Computed values

We ran HISS on interstitial potassium near the interface of SiO2 on Si3N4 (2.6 Å into the amorphous SiO2 from interface 2, bonded to 7 O at charge +1) (remark: one site in one model; shallow levels aren't counted) and found that its stable charge across the gap of amorphous Si3N4 is 1 e.